Computed values

Q: What does RPBE on r²SCAN geometries give for Ag impurity in Al2Pt in No. 225 (Δμ_i ≤ 0 and vacancy E_f ≥ 0 as the only bounds on the rich limits, no limits from other compounds) (remark: the same calculation in r2SCAN missed its lab check)?
A: The activation energy for Al-vacancy-mediated diffusion at equilibrium under Pt-rich conditions, referenced to the most stable site is 1.64 eV and the equilibrium activation energy for diffusion by the Al vacancy mechanism, relative to its most stable site (Al-rich limit) is 4.54 eV.